When Co_Mo in MoCuO₄-III (substituted fraction x = 1/4) is calculated with DFT (PBEsol) (remark: not the ground state; doubtful: the moment doesn't fit the electron count, so bands are partly filled on this k-mesh), the electronic density of states near the Fermi level (within about 0.4 eV) is 0.428 states/eV per atom, the spin polarization near the Fermi level is -14.15 %, the net μ_spin per cell is 2.402 μ_B and the maximum spin magnetic moment on a single atom is 1.101 μ_B.
When neutral Vac_Zr in hexagonal Cr₃Zr₂Si (P6₃/mmc) (36-atom supercell) is calculated with hybrid DFT (HSE06), the electronic density of states near the Fermi level (within about 0.4 eV) is 0.615 states/eV per atom.
When cubic FeRuTaSc (F4̄3m) is calculated with OFR2 (remark: doubtful), the electronic density of states near the Fermi level (within about 0.4 eV) is 0.362 states/eV per atom.
We ran DFT (r2SCAN) on tetragonal Ag₄Pd₄Pt (I4/mmm) and found that its electronic density of states near the Fermi level (within about 0.4 eV) is 0.587 states/eV per atom.